DFT results

Crystal, System, Functional, Remark, Result
clean Si(111)-2×2 with adatoms, "band of the wag of PH2 bonded to Si (one mode per cell) at the reacting site after the step PH3(g) → PH2* + H* (at an adatom and the nearest rest atom (bare Si and bare Si)), A_cell = 1.5 nm²", rev-vdW-DF2, the product may have lower forms, harmonic frequency ω 621 cm-1
"Ge(100)-(2×1), with one H on each dimer atom", "band of the skeletal bend at N bonded to two C and Hf (mixed with the torsion of CH3 bonded to C; skeletal bend at Hf bonded to Ge and three N; the 3rd highest in wavenumber of 3 such; one mode per cell) at the reacting site after the step Ge-H* + Hf(NEtMe)4 → Ge-Hf(NEtMe)3* + HNEtMe, 1.3 nm² cell", r2SCAN+rVV10, the product may have lower forms, harmonic frequency ω 327 cm-1; harmonic wavenumber with deuterium substituted for hydrogen 282 cm-1
amorphous SiO2 surface model (OH coverage = 4.1 nm⁻²), "band of the bend of OH bonded to Si (mixed with the Si-O stretch of OH bonded to Si; motion of the slab's own bonds; the higher in wavenumber of 2 such; one mode per cell) at the reacting site before the step O-H* + SiCl4 → O-SiCl3* + HCl, A_cell = 1.5 nm²", PBEsol, "such values missed their lab check in r2SCAN+rVV10; one small patch, and a learned potential made the glass; less sure, as it couples to atoms that were held", harmonic frequency ω 852 cm-1
"hydroxylated α-Al2O3(0001), with 15.3 bridging OH per nm²", "band of the antisymmetric C-H stretch of CH3 bonded to Si (6 modes per cell) at the reacting site after the step O-H* + SiMe3Cl → O-SiMe3* + HCl, 1.4 nm² cell", HSE06-D3(BJ), such values missed their lab check in r2SCAN+rVV10; the product may have lower forms, mean harmonic wavenumber weighted by IR intensity 3116 cm-1